At the DFT-PBEsol level, Sc<sub>3</sub>InSe<sub>3</sub>S<sub>3</sub> in No. 146 shows an E<sub>form</sub> of -1.47 eV per atom.
According to GW (G₀W₀@HSE06), SeOI<sub>2</sub> in No. 59 has a calculated E<sub>g</sub> (direct) of 2.360 eV.
At the DFT-PBEsol level, MgSc2Ge2 in P4/mbm shows a V/N of 18.9 Å^3/atom.
According to TM, Y<sub>2</sub>FeC<sub>2</sub> in No. 12 (↑↓↑↓ spin stacking of (100) planes) has a DOS near E<sub>F</sub> (about ±0.2 eV) of 0.609 states/eV per atom and a maximum atom-resolved spin moment of 1.170 μB.
According to DFT-r2SCAN, MnRuSi<sub>4</sub> in No. 123 has a calculated band gap of 0.00 eV.
At the OFR2 level, Ta<sub>2</sub>Os in No. 164 shows an E<sub>form</sub> of -0.18 eV per atom.
According to SevenNet-l3i5 (machine-learned potential), Cs<sub>4</sub>NiPtSe<sub>4</sub> in No. 8 has an E<sub>form</sub> of -0.84 eV per atom.
According to DFT (LDA), Hf<sub>3</sub>Sn in No. 221 has a bulk modulus K of 128 GPa.
At the DFT-PBEsol level, WIr<sub>8</sub> in No. 139 (remark: without LO-TO splitting) shows a highest-frequency Γ mode without LO–TO splitting of 203 cm-1.
According to EAM (force field), Fe<sub>3</sub>Co<sub>2</sub>Ni in No. 164 has a bulk modulus K of 168 GPa.
At the DFT-HSE06 level, Ca<sub>2</sub>ScBiSn<sub>2</sub>O<sub>9</sub> in No. 65 (remark: doubtful: it includes the strain energy of another functional's geometry) shows an E<sub>form</sub> of -2.17 eV per atom.
At the optB88-vdW level, ordered GaTe<sub>0.5</sub>S<sub>0.5</sub> in No. 123 shows a V/N of 22.6 Å^3/atom.
At the PET-MAD-S 1.6 (machine-learned potential) level, Cd2Hg2Se3Te in P3m1 shows an E<sub>form</sub> of -0.46 eV per atom.
At the DFT-HSE06 level, LuTaSe<sub>4</sub> in No. 13 shows a minimum first-shell coordination distance d<sub>min</sub> of Ta of 2.428 angstrom and a first-shell Ta bond distance (max.) of 2.655 angstrom.
At the r²SCAN+D3(BJ) level, Sr<sub>2</sub>TeBr<sub>2</sub> in No. 166 shows an E<sub>form</sub> of -2.36 eV per atom.
According to DFT-PBEsol, UPd2Ga3 in P6/mmm, #191 (remark: not the ground state) has a DOS near E<sub>F</sub> (about ±0.2 eV) of 1.499 states/eV per atom, a DOS spin polarization near E<sub>F</sub> of 75.52 % and a maximum atom-resolved spin moment of 2.044 μB. Experimentally, UPd2Ga3 (BaB2Pt3 type, P63/mmc) has an ordered moment of 0.5 μB (for U, neutron diffraction).
At the SG4 level, LiHg<sub>2</sub>TlS<sub>4</sub> in No. 121 shows a frequency of the lowest Γ-point optical mode (negative values denote imaginary frequencies) of 29.12 cm-1.
According to DFT-PBEsol, WAs in No. 62 (+1% isotropic strain within the (001) plane) has a V/N of 16.2 Å^3/atom.
According to optB88-vdW, Ir<sub>4</sub>Pt<sub>6</sub>Ni<sub>2</sub>CuAu<sub>3</sub> in No. 1 (at p = 6 GPa) has a DOS near E<sub>F</sub> (about ±0.4 eV) of 1.143 states/eV per atom.
At the MACE-MPA-0 (machine-learned potential) level, TaNbO<sub>5</sub> in No. 6 (remark: doubtful) shows an E<sub>form</sub> of -2.88 eV per atom.
According to DFT-r2SCAN, In<sub>2</sub>S<sub>3</sub> in No. 167 (under uniaxial strain of -1% in the [11-20] direction) has a m<sub>h</sub>* (harmonic average over directions) of 0.703 mₑ, an E<sub>strain</sub> of 0.599 meV/atom and a uniaxial stress σ (positive in tension) of -0.831 GPa.
At the r²SCAN+rVV10 level, OsS<sub>2</sub>Br<sub>12</sub> in No. 12 (at p = 1 GPa) shows a maximum atom-resolved spin moment of 1.281 μB.
At the MACE-MPA-0 (machine-learned potential) level, BaSrSb2O6 in Cm shows an E<sub>form</sub> of -2.17 eV per atom.
According to DFT-PBEsol, Cr<sub>6</sub>InSi in No. 200 (+1% isotropic strain within the (001) plane) has a DOS near E<sub>F</sub> (about ±0.2 eV) of 0.631 states/eV per atom, an E<sub>strain</sub> of 3.199 meV/atom and an avg. in-plane stress (+ = tension) of 4.184 GPa.
At the PET-OMAD-S (machine-learned potential) level, Mg<sub>2</sub>Hg<sub>2</sub>ZnTe<sub>5</sub> in No. 160 (R3m-type order, 25% pairs of dissimilar atoms) shows a V/N of 32.8 Å^3/atom.
According to TM, HfPdNiAl in No. 187 has a V/N of 15.3 Å^3/atom.
At the DFT-PBEsol level, CoAuCuBi<sub>3</sub> in No. 164 (-0.8% isotropic strain within the (11-20) plane) shows a V/N of 21.1 Å^3/atom.
At the DFT-r2SCAN level, Hf<sub>2</sub>TiRu in No. 123 shows a θ<sub>D</sub> from the mean sound velocity of 305.2 K.
According to PET-OMat-S (machine-learned potential), Ca<sub>2</sub>CoNi<sub>3</sub> in No. 12 has a θ<sub>D</sub> from the mean sound velocity of 353.3 K.
According to GFN1-xTB (tight binding), AgCuAuI<sub>2</sub>Br<sub>2</sub> in No. 40 has an aggregate compressional wave velocity V<sub>P</sub> of 2.159 km s⁻¹, an aggregate shear-wave velocity V<sub>S</sub> of 1.066 km s⁻¹ and a θ<sub>D</sub> from the mean sound velocity of 112.3 K.
According to revTPSS, Hf<sub>6</sub>RuTeSe in No. 174 has a DOS near E<sub>F</sub> (about ±0.2 eV) of 0.585 states/eV per atom.
At the DFT-r2SCAN level, Pb<sub>2</sub>LaTaO<sub>6</sub> in No. 148 shows a polycrystalline shear modulus in the Voigt-Reuss-Hill approximation of 40.45 GPa, a polycrystalline Young's modulus (Hill) of 107.4 GPa, a C<sub>11</sub> of 166.0 GPa, a C<sub>12</sub> of 99.14 GPa and a C<sub>13</sub> of 66.49 GPa.